Calculated properties

crystal & symmetry & functional & result \\
\hline
CdPa2O6 & Immm & r²SCAN & conduction-band density-of-states effective mass 3.8 m_e; Nc at 300 K 1.9e+20 cm⁻³; energy separation between the two lowest conduction bands 0.10 eV; mh 1.2 m_e; density-of-states mass md* for holes 1.4 m_e; effective valence band density of states (300 K) 4.1e+19 cm⁻³ \\
LiTlUBr6 & P-31c & r2SCAN+U & effective mass of holes in the a–b plane 1.5 m_e; effective mass of holes in the c direction 2.8 m_e \\
NaPtF5 & C2/c, No. 15 & r²SCAN & E_f -1.96 eV atom⁻¹ \\
La2Mg4RhPd & Amm2 & r²SCAN & K0 55 GPa \\
Ag2CuCdBr6 & P1 & r2SCAN+rVV10 & me* 5.90 m_e \\
ordered LaGa1.5Al1.5 & Pm, No. 6 & r²SCAN & electron occupation of the 5d subshell per lanthanum atom 2.4; occupied La 5d band centre relative to EF -1.95 eV; electron occupation of the 4f subshell per lanthanum atom 0.1; occupied La 4f band centre relative to EF -1.32 eV; electron occupation of the 4s subshell per gallium atom 1.1; occupied Ga 4s band centre relative to EF -5.91 eV \\
Y4Cu3Ag & Pmmm, No. 47 & r²SCAN & Y 4d partial density of states at the Fermi level per eV per Y atom 0.72; Cu 3d partial density of states at the Fermi level per eV per Cu atom 0.091; Ag 4d partial density of states at the Fermi level per eV per Ag atom 0.053 \\
Na3LaNp2Te6 & C2/m, No. 12 & HSE & theoretical Eg^dir 1.89 eV \\
MnInSn2S5 & P21, No. 4 & r2SCAN+rVV10 & C46 0.0 GPa \\
CaSc2Ni2 & P4/mbm, No. 127 & r²SCAN & plasma frequency 3.34 eV; rms Fermi velocity ⟨v_F²⟩^(1/2) 3.36 ×10⁵ m/s; electrical resistivity times electron MFP 15.4 ×10⁻¹⁶ Ω m²; smallest intraband plasma frequency 3.32 eV; ħω_p (max) 3.38 eV; ρ × λ (best axis) 14.3 ×10⁻¹⁶ Ω m² \\
RbNaCd3S4 & Cm, No. 8 & HSE & theoretical Eg^dir 2.36 eV; theoretical Eg^SOC 2.36 eV \\
Bi2O(PO4) & C2/c, No. 15 & r²SCAN & electron effective mass along a direction 4° from [101] 0.56 m_e; electron effective mass along the b axis 1.9 m_e; conduction-band effective mass along the [10−1] axis 6.2 m_e \\
Sc2Ni2Ga & Cmmm, No. 65 & r²SCAN & electric field gradient (EFG) Vzz at scandium nuclei -1.15 ×10²¹ V/m²; ηQ(Sc) 0.39; Sc NQCC (absolute value) 6.14 MHz; highest-frequency Sc NQR line 1.29 MHz; electric field gradient (EFG) Vzz at nickel nuclei -5.78 ×10²¹ V/m²; ηQ(Ni) 0.89 \\
Fr2KYF6 & Fm-3m, No. 225 & r²SCAN & volume per atom 21.5 Å^3/atom \\
palladium selenate & C2/c, No. 15 & GW (G0W0@r2SCAN) & theoretical Eg^dir 3.60 eV; quasiparticle weight at the valence band maximum 0.71; QP renormalization factor Z_CBM 0.73; theoretical Eg^SOC 3.41 eV; theoretical minimum direct band gap with spin-orbit coupling 3.56 eV \\
lanthanum cobaltite & C2/c, No. 15 & r2SCAN+U shifted to the HSE06 gap & n(589 nm) at 9° from the a axis 2.31; refractive index for 589 nm light polarised parallel to the b-axis 2.32; index of refraction at 589 nm almost perpendicular to the ab-plane 2.45 \\